r2SCAN+U gives NiMn7(PO4)12 (space group P1, triclinic) a magnetisation of 0.075 T and a spin polarisation at Fermi level of 100 %.
r2SCAN meta-GGA predicts that NiPt8 intermetallic (space group I4/mmm, tetragonal) has a magnetisation of 0.25 T and a spin polarisation at Fermi level of -13 %.
r2SCAN+U gives KTi(SO4)2·H2O (space group P21/m, monoclinic) a magnetisation of 0.065 T.
r2SCAN+U+rVV10 predicts that cesium chromium chloride (CsCr2Cl6) (space group P-31m, trigonal) has a magnetisation of 0.31 T.